Compound & Space group & experiment & Functional & Result \\
\hline
monoclinic Pt$_{3}$Si & P2$_{1}$/m & Pt3Si (phase not stated): formation enthalpy -211 kJ/mol (298 K) & r2SCAN meta-GGA & formation enthalpy -0.48 eV atom⁻¹ \\
CoNiPd6 & P4/mmm & - & r2SCAN meta-GGA & shortest Co–Pd bond length 2.71 angstrom; shortest Ni–Pd bond length 2.71 angstrom; shortest Pd–Pd distance 2.71 angstrom \\